Simulation summary

Calculations on SrCaBr<sub>2</sub>Cl<sub>2</sub> in No. 160 with PBE (remark: doubtful: the cell and its end members may not have kept one structure) yield an energy of mixing from SrCaCl4 and SrCaBr4 in the R-3m structure of 15.47 meV/atom.